With DFT-r2SCAN, we obtain for interstitial H in Mg14AlBi (P-6m2) a volume occupied by a single inserted H atom of 3.3 Å3 and a change in the cell's net magnetic moment due to a single hydrogen interstitial of 0.00 μ_B.

Calculations on the H$_{\mathrm{i}}$ defect in orthorhombic PbZrO$_3$ with DFT-r2SCAN yield a volume occupied by a single inserted H atom of 25.0 Å3 and a change in the cell's net magnetic moment due to a single hydrogen interstitial of 0.00 μ_B.